Calculated properties

Task: estimate the mBEEF result for a Sb-for-Ti substitution (Sb(Ti)) in AgCrTiS4 (space group I212121, #24) (1 in every 4 substituted) (remark: doubtful).
Answer: net spin moment of the cell 11 μB

Q: What does DFT-PBEsol give for a (101) film of Rh5Al (about 11 Å thick ({331} on the underlying cubic axes))?
A: The calculated band gap is 0.00 eV.